Simulation summary

- trigonal C1 Ge1 Si2 in P3m1, neutral V_Ge (site 1 of 2), periodic cell with 32 atoms: DFT (PBEsol) density of states within about 0.4 eV of the Fermi energy 0.173 states/eV per atom
- cubic Bi3 Sb1 in Fm-3m: DFT (PBEsol) frequency of the highest optical mode at Γ in the computed cell 63.01 cm⁻¹
- hexagonal Mo1 N2 Zr1 (11-20) surface in P-6m2, 3.7-Å-thick slab: revPBE WF 2.6 eV
- TiNiSi2 in Pmn21, (100) surface, 7.6 Å film: r2SCAN meta-GGA density of states within about 0.2 eV of the Fermi energy 0.427 states/eV per atom
- Bi2Te2S in R3m, sheet, 1 layer: DFT-LDA (remark: doubtful) electron affinity 4.3 eV
- orthorhombic Mo1 W4 (010) surface in Fmmm, 6.7-Å-thick slab: SevenNet-l3i5 (machine-learned potential) γ_surf 3.0 J m⁻²
- monoclinic Cu3 In2 O6 Sc1 (010) surface in C2/m, 4.9-Å-thick slab: r2SCAN meta-GGA calculated bandgap 0.9 eV
- cubic C3 N1 Ti4 in Pm-3m, S_C, 1/12 substitution: DFT (PBEsol) density of states within about 0.4 eV of the Fermi energy 0.279 states/eV per atom